YPSe4 (space group P-1) / r2SCAN+rVV10 / elastic stiffness C11 66.3 GPa / elastic stiffness C12 11.0 GPa / elastic stiffness C13 14.5 GPa / elastic stiffness C22 60.8 GPa / elastic stiffness C23 8.1 GPa / elastic stiffness C33 23.7 GPa
Tl2AlF5 (space group Cmcm) / GW (G0W0@r2SCAN) / calculated E_gap 6.94 eV
Y2Fe2C3 (space group C2/m) / DFT (r2SCAN) / d(log moment)/d(log volume) 2.93 / bulk modulus under hydrostatic loading 129 GPa
Rb2Mg2S3 (space group C2/m) / r2SCAN+rVV10 / bulk modulus B 32 GPa